First-principles data

Task: estimate the r2SCAN+rVV10 result for a surface Pt atom (bonded to H and 9 Pt, and to Si of the adsorbate; 0.2 Å above the adsorbate-free surface's top heavy atom) beside reacted SiHMe3 (split into C3H9Si (on Pt) and H (on Pt)) on pristine platinum (111) substrate (coverage 0.94 × 10¹⁴ cm⁻²) (remark: other products may be lower).
Answer: length of the Pt–H bond 1.87 Å, minimum Pt–Pt bond length 2.74 Å, max. Pt-Pt bond distance 2.97 Å and bond length between surface Pt and adsorbate Si 2.37 Å